Crystal	Space group	Theory	E_f [eV per atom]
BiSnRh2	P-6m2, #187	r2SCAN	-0.34